{"compound": "Cr5V3", "space_group": "P4/mmm", "method": "DFT (r2SCAN)", "V/N [Å^3/atom]": 11.9}
{"compound": "InCu2BTe2Se2", "space_group": "P1", "method": "DFT (LDA)", "V/N [Å^3/atom]": 22.2}
{"compound": "ordered Cs1.5Li1.5P", "space_group": "R-3m", "method": "DFT (r2SCAN)", "V/N [Å^3/atom]": 32.2}
{"compound": "HfAu4", "space_group": "I4/m", "method": "BEEF-vdW", "V/N [Å^3/atom]": 18.6}